First-principles data

rev-vdW-DF2 predicts that CHC(CH)O/Ru(10-15) has a net Bader charge on the adsorbate of -1.01 e, a work function change on adsorption (one adsorbate per 1.35 nm²) of 0.02 eV and a highest harmonic wavenumber of the adsorbate of 2965 cm-1.
r2SCAN+rVV10 gives HCl on a suspended single layer of MoS2 (molecularly adsorbed at 0.72 per nm²) a net Bader charge on the adsorbate of -0.02 e and a vacuum level shift on adsorption of 0.27 eV.
r2SCAN+rVV10 predicts that PhSH adsorbed on bare θ-TaN(0001), ending in Ta (molecularly adsorbed at 1.12 per nm²) (remark: the surface is metastable, as it has a lower form; at best metastable, as a reacted form is lower in r2SCAN+rVV10) has a net Bader charge on the adsorbate of -2.47 e and a work function change on adsorption of -1.23 eV.
r2SCAN+rVV10 gives the CH2 adsorption complex on clean Co(0001) (molecularly adsorbed at 1.19 per nm²) a net Bader charge on the adsorbate of -0.58 e, a work function change on adsorption of -0.33 eV and a magnitude of the adsorbate's Hirshfeld spin moment of 0.04 μB.